Calculated properties

With r2SCAN ΔSCF on r2SCAN+rVV10 geometries, we obtain for a C atom (in C6H10; bonded to 2 C, and to Si of the surface) of reacted 3-hexyne (turned into C6H10Cl (with Cl from the slab, on Si)) on dimerized Si(100) (2×1) with a monolayer of Cl, one on each dimer atom (coverage 0.85 per nm²) (remark: not checked against measurements; other products may be lower) a core-level C 1s binding-energy shift (relative to C bonded to 2 C in gaseous hexyne) of -0.53 eV, an initial-state part of the C 1s shift (relative to C bonded to 2 C in gaseous hexyne) of 1.90 eV and a final-state (screening) part of the C 1s shift (relative to C bonded to 2 C in gaseous hexyne) of -2.43 eV. Calculations on a C atom (in C4H10Al; bonded to 3 H and C; 2.7 Å above the adsorbate-free surface's top heavy atom) of the adsorbed product of the step O-H* + AlEt3 → O-AlEt2* + C2H6 on (101)-oriented α-cristobalite SiO2 with a single-silanol surface concentration of 4.9 × 10¹⁴ cm⁻² (coverage 0.61 per nm²) with PBEsol ΔSCF on r2SCAN+rVV10 geometries (remark: not checked against measurements; the product may have lower forms) yield a C 1s XPS chemical shift vs. C bonded to 3 H and one C in gaseous triethylaluminium of -0.44 eV. Calculations on a C atom (bonded to 2 H, N and C; one of 4 alike) of intact adsorbed Zr(NEtMe)4 on clean CoSi2(111) surface with Si–Co–Si trilayer termination (coverage 0.91 per nm²) with PBEsol ΔSCF on r2SCAN+rVV10 geometries (remark: not checked against measurements) yield a core-level C 1s binding-energy shift (relative to C bonded to 2 H, N and C in gaseous Zr(NEtMe)4, after adding the adsorbate-free surface's work function) of 0.11 eV. With PBEsol ΔSCF on r2SCAN+rVV10 geometries, we obtain for a C atom (in C5H9N2, which has no bond to the surface; bonded to H, C and N; one of 2 alike) of reacted 1,3-dimethylimidazol-2-ylidene (turned into C5H9N2 (with H from the slab, with no bond to the surface)) on (111)-oriented TiN with O on every N site of the next growth layer and H attached to one of every three such O atoms (coverage 1.08 per nm²) (remark: not checked against measurements; an idealized termination; other products may be lower; the hole is probably overscreened in this small cell; a charge-transfer final state, so the main line may lie higher) a core-level C 1s binding-energy shift (relative to C bonded to H, C and N in gaseous IMe, after adding the adsorbate-free surface's work function) of -0.84 eV. With PBEsol ΔSCF on r2SCAN+rVV10 geometries, we obtain for a C atom (bonded to 3 H and C; one of 3 alike) of intact adsorbed GaEt3 on pristine NiAl (110) facet (coverage 1.08 per nm²) (remark: not checked against measurements; at best metastable, as a reacted form is lower) a ΔBE (C 1s, adsorbate-free surface WF added) vs. C bonded to 3 H and C in TEGa gas of -1.24 eV. With PBEsol ΔSCF on r2SCAN+rVV10 geometries, we obtain for a C atom (in C5H5; bonded to H and 2 C, and to 2 Mo of the surface; one of 4 alike) of the adsorbed product of the step RuCp2 → Ru(C5H5)* + C5H5* on uncovered (110) face of molybdenum (coverage 0.89 per nm²) (remark: not checked against measurements; the product may have lower forms) a C 1s core-level shift relative to C bonded to H, 2 C and Ru in gas-phase RuCp2 (adsorbate-free surface's work function added) of -1.09 eV. With r2SCAN ΔSCF on r2SCAN+rVV10 geometries, we obtain for a C atom (in C2F3O2; bonded to 3 F and C) of reacted CF3COOH (split into C2F3O2 (on Hf) and H (on O)) on amorphous HfO2 with 6.7 OH per nm² (coverage 0.84 per nm²) (remark: not checked against measurements; one small patch, and a learned potential made the glass; other products may be lower) a C 1s BE shift (reference: C attached to C and 3 F in CF3COOH vapor) of -1.81 eV, an initial-state contribution to the C 1s core-level shift relative to C bonded to 3 F and C in gas-phase CF3COOH of -0.67 eV and a final-state contribution to the C 1s core-level shift relative to C bonded to 3 F and C in gas-phase CF3COOH of -1.14 eV. With PBEsol ΔSCF on r2SCAN+rVV10 geometries, we obtain for a C atom (in C9H24HfN3; bonded to 3 H and C; one of 3 alike) of the adsorbed product of the step N-H* + Hf(NEtMe)4 → N-Hf(NEtMe)3* + HNEtMe on β-Si3N4 (0001) with surface densities of 6.0 nm⁻² for NH2 and 6.0 nm⁻² for NH (coverage 0.67 per nm²) (remark: not checked against measurements; the product may have lower forms) a C 1s binding energy shift relative to C bonded to 3 H and one C in gas-phase Hf(NEtMe)4 of -1.37 eV. Calculations on a C atom (in C14H17Ru; bonded to 3 H and C) of the adsorbed product of the step Ru(EtCp)2 → C14H17Ru* + H* (Ru(EtCp)2 dissociates at a C-H bond of an ethyl's CH3) on O(2×2)/Ru(0001) surface with hcp-site O at 1/4 ML coverage (coverage 0.99 per nm²) with PBEsol ΔSCF on r2SCAN+rVV10 geometries (remark: not checked against measurements; the product may have lower forms) yield a core-level C 1s binding-energy shift (relative to C bonded to 3 H and C in gaseous Ru(EtCp)2, after adding the adsorbate-free surface's work function) of -0.68 eV. Calculations on a C atom (bonded to H and 2 C; one of 4 alike) of intact adsorbed benzotriazole on clean NiSi(010) surface (indexed in Pnma with b as the shortest axis) (coverage 0.89 per nm²) with r2SCAN ΔSCF on r2SCAN+rVV10 geometries (remark: not checked against measurements; the thin slab distorts; the surface is metastable, as it has a lower form) yield a core-level C 1s binding-energy shift (relative to C bonded to H and 2 C in gaseous benzotriazole, 1.38 and 1.41 Å from its heavy neighbours, after adding the adsorbate-free surface's work function) of -1.25 eV, an initial-state part of the C 1s shift (relative to C bonded to H and 2 C in gaseous benzotriazole, 1.38 and 1.41 Å from its heavy neighbours, after adding the adsorbate-free surface's work function) of 0.66 eV and a final-state (screening) part of the C 1s shift (relative to C bonded to H and 2 C in gaseous benzotriazole, 1.38 and 1.41 Å from its heavy neighbours, after adding the adsorbate-free surface's work function) of -1.91 eV. Calculations on a C atom (in CH3; bonded to 3 H, and to 3 W of the surface) of the adsorbed product of the step AlMe3 → AlMe2* + Me* on uncovered (110) face of tungsten (coverage 0.88 per nm²) with PBEsol ΔSCF on r2SCAN+rVV10 geometries (remark: not checked against measurements; the product may have lower forms) yield a C 1s CLS (reference: C bonded to 3 H and Al in TMAl gas, WF of the adsorbate-free surface added) of 0.00 eV. With PBEsol ΔSCF on r2SCAN+rVV10 geometries, we obtain for a C atom (bonded to 3 H and C, and to Ti of the surface) of intact adsorbed C2H6 on clean C54-TiSi2(001) (coverage 0.64 per nm²) (remark: not checked against measurements; the thin slab distorts; the surface is metastable, as it has a lower form) a work-function-corrected C 1s BE shift (adsorbate-free surface Φ added) relative to C bonded to 3 H and C in gas-phase C2H6 of -1.63 eV. With HSE06 ΔSCF on r2SCAN geometries, we obtain for the point defect F_C in 4H-SiC [No. 186] (4H polytype, charge +1, on the C site with 4 Si at 1.89 Å, atom: C with 4 Si at 1.86 to 1.91 Å, 3.2 Å from the defect) (remark: such values missed their lab check) a carbon 1s core-electron binding energy minus its value at the same site in the defect-free lattice of 0.80 eV and a C 1s XPS chemical shift vs. the mean of all carbon sites in the defect-free crystal of 0.77 eV. Calculations on Al on C's site next to interstitial H in C [Fd-3m] (charge 0, atom: C with 3 C at 1.49 to 1.52 Å and 1 Al at 1.72 Å, 1.7 Å from the defect) with PBEsol ΔSCF on r2SCAN geometries (remark: such values missed their lab check) yield a C 1s XPS chemical shift relative to the defect-free host of -1.93 eV. With r2SCAN ΔSCF on r2SCAN+rVV10 geometries, we obtain for a C atom (bonded to 3 H and C; one of 2 alike) of intact adsorbed tricarbonyl(2,3-dimethylbutadiene)ruthenium on pristine RuAl (110) facet (coverage 1.00 per nm²) (remark: not checked against measurements; at best metastable, as a reacted form is lower; the hole is probably overscreened in this small cell; a charge-transfer final state, so the main line may lie higher) a core-level C 1s binding-energy shift (relative to C bonded to 3 H and C in gaseous Ru(dmbd)(CO)3, after adding the adsorbate-free surface's work function) of -1.38 eV and a final-state (screening) part of the C 1s shift (relative to C bonded to 3 H and C in gaseous Ru(dmbd)(CO)3, after adding the adsorbate-free surface's work function) of -1.45 eV. With r2SCAN ΔSCF on r2SCAN+rVV10 geometries, we obtain for a C atom (bonded to 3 H and C) of intact adsorbed EtSH on bare, distorted (100) surface of cubic TaN (coverage 0.65 per nm²) (remark: not checked against measurements; the thin slab distorts; the surface is metastable, as it has a lower form; the slab is probably too thin, so it may be 0.4 eV off; a charge-transfer final state, so the main line may lie higher) a core-level C 1s binding-energy shift (relative to C bonded to 3 H and C in gaseous EtSH, after adding the adsorbate-free surface's work function) of -0.93 eV and a final-state (screening) part of the C 1s shift (relative to C bonded to 3 H and C in gaseous EtSH, after adding the adsorbate-free surface's work function) of -1.71 eV. With HSE06 ΔSCF on r2SCAN+rVV10 geometries, we obtain for a C atom (bonded to 3 H and Si; one of 2 alike) of intact adsorbed SiMe2(NMe2)2 on hydroxylated m-ZrO2(-111) at a bridging OH coverage of 4.5 nm⁻² (coverage 0.75 per nm²) (remark: not checked against measurements; a bond of the surface opens) a change in C 1s binding energy from that of C bonded to one Si and 3 H in bis(dimethylamino)dimethylsilane vapour of 0.01 eV. With r2SCAN ΔSCF on r2SCAN+rVV10 geometries, we obtain for a C atom (bonded to H and 2 C; one of 5 alike) of intact adsorbed PhSH on uncovered (111) face of copper (coverage 1.14 per nm²) (remark: not checked against measurements) a core-level C 1s binding-energy shift (relative to C bonded to H and 2 C in gaseous PhSH, 1.39 and 1.39 Å from its heavy neighbours, after adding the adsorbate-free surface's work function) of -0.94 eV, an initial-state part of the C 1s shift (relative to C bonded to H and 2 C in gaseous PhSH, 1.39 and 1.39 Å from its heavy neighbours, after adding the adsorbate-free surface's work function) of 1.41 eV and a final-state (screening) part of the C 1s shift (relative to C bonded to H and 2 C in gaseous PhSH, 1.39 and 1.39 Å from its heavy neighbours, after adding the adsorbate-free surface's work function) of -2.35 eV. With HSE06 ΔSCF on r2SCAN+rVV10 geometries, we obtain for a C atom (in C10H31N5Ta; bonded to 3 H and N; one of 10 alike) of reacted Ta(NMe2)5 (turned into C10H31N5Ta (with H from the slab, on O)) on OH-terminated amorphous Al2O3 (7.2 OH nm⁻²) (coverage 0.45 per nm²) (remark: not checked against measurements; one small patch, and a learned potential made the glass; the surface is metastable, as it has a lower form; other products may be lower) a core-level C 1s binding-energy shift (relative to C bonded to 3 H and N in gaseous Ta(NMe2)5) of 0.05 eV. With PBEsol ΔSCF on r2SCAN+rVV10 geometries, we obtain for a C atom (bonded to O and Co, and to Ir of the surface) of intact adsorbed CoCp(CO)2 on Ir(111), with a quarter layer of O in fcc hollows (2×2) (coverage 0.98 per nm²) (remark: not checked against measurements; partly dissociated, with a bond stretched by over 18%; at best metastable, as a reacted form is lower; a bond of the surface opens) a C 1s CLS (ref. C bonded to O and Co in gaseous Co(C5H5)(CO)2, work function of the adsorbate-free surface added) of -1.33 eV. Calculations on C on O's site next to interstitial Ga in β-Ga2O3 [C2/m] (charge +1, on the Ga site with 4 O at 1.84 to 1.87 Å and the O site with 3 Ga at 1.84 to 1.94 Å, atom: C with 4 Ga at 1.82 to 1.94 Å, part of the defect) with HSE06 ΔSCF on r2SCAN geometries (remark: such values missed their lab check) yield a C 1s BE shift referenced to the C_i defect with charge +4 of -10.63 eV. Calculations on a C atom (bonded to H and 2 C; one of 5 alike) of intact adsorbed aniline on bare Ge(100) in the p(2×2) buckled-dimer reconstruction (coverage 0.78 per nm²) with HSE06 ΔSCF on r2SCAN+rVV10 geometries (remark: not checked against measurements; less sure, as electrons probably drifted into a level that the hole pulls down) yield a core-level C 1s binding-energy shift (relative to C bonded to H and 2 C in gaseous aniline, 1.39 and 1.39 Å from its heavy neighbours) of -0.14 eV. Calculations on a C atom (bonded to 3 H and O) of intact adsorbed MeOH on bare MgO(100) (coverage 0.71 per nm²) with HSE06 ΔSCF on r2SCAN+rVV10 geometries (remark: not checked against measurements) yield a C 1s binding energy shift relative to C bonded to 3 H and O in gas-phase methanol of -1.11 eV. With RPBE ΔSCF on r2SCAN+rVV10 geometries, we obtain for a C atom (bonded to 3 H and Al, and to Rh of the surface) of intact adsorbed AlMe2(OiPr) on uncovered (111) face of rhodium (coverage 1.01 per nm²) (remark: not checked against measurements; partly dissociated, with a bond stretched by over 18%; at best metastable, as a reacted form is lower) a C 1s XPS chemical shift from C bound to 3 H and one Al in gas-phase (CH3)2AlOCH(CH3)2, with the work function of the surface before adsorption added of -0.97 eV.